First-principles data

Crystal & Space group & System & Theory & Remark & Result \\
\hline
amorphous mixed oxide of indium, gallium and zinc in the atomic proportions 1:1:4 & - & H atom (of a hydroxyl; nearest O at 0.985 and 1.94 Å; its O has Zn at 2.03 Å (which has 4 O), Zn at 2.04 Å (4 O), Zn at 2.14 Å (4 O)) at interstitial H (charge -1; as a hydroxyl; nearest metals Zn at 2.5 Å, Zn at 2.5 Å, Zn at 2.5 Å, Zn at 2.8 Å and Ga at 3.2 Å) & r²SCAN & such values missed their lab check, which had only other elements; a learned potential made the glass; it may ionize in a larger cell; metals trap two of the electrons, and in HSE06 such forms are almost never as stable as charge +1 & ²H quadrupole coupling constant C_Q 0.237 MHz; electric field gradient asymmetry parameter 0.02 \\
hydroxylated MgO(111), bridging OH density 13.1/nm² & - & band of the symmetric Hf-N stretch of N bonded to two C and Hf (one mode per cell) at the reacting site after the step O-H* + Hf(NMe2)4 → O-Hf(NMe2)3* + HNMe2, A$_{cell}$ = 0.9 nm² & r2SCAN+rVV10 & the product may have lower forms & mean length of the bonds involved in the stretch 2.120 angstrom; bond-projected interatomic force constant in Cartesian coordinates 10.9 eV/Å² \\
fully strained Si$_{0.5}$Ge$_{0.5}$ on Si(001) & - & Ge atom (bonded to 2 Si at 2.38 to 2.40 Å and 2 Ge at 2.42 to 2.45 Å; 3.8 Å from the defect's centre; 2.1 Å into the Si0.5Ge0.5 from the interface) at a Ge vacancy (charge -1; spin moment 1 μB; 4.9 Å into the Si0.5Ge0.5 from the interface) in a stack & HSE06 ΔSCF & atoms' shifts narrowly missed their lab check; one small model of the interface; the mean of any spin-split line & ΔBE (Ge 2p, same atom, with defect minus without) -0.29 eV \\
niobium arsenide & I4$_{1}$md, no. 109 & freestanding 1.81-nm-thick (112)-oriented thin film, asymmetric slab of 16 atomic layers, Nb-terminated top surface & RPBE on rescaled r2SCAN geometries & this method missed its lab check on elements' work functions & mean work function φ (upper and lower surfaces) 3.96 eV \\